Simulation summary

Formula  Symmetry  Method  DOS(E_F) [per eV per atom]
rock salt TbSe  Fm-3m  r²SCAN  0.47
YRh6Sb4  P-6m2  r²SCAN  0.50
Cu9Ta16O48  Fmmm  r²SCAN+U  0.18
Ti6PdN  P-1  r²SCAN  0.85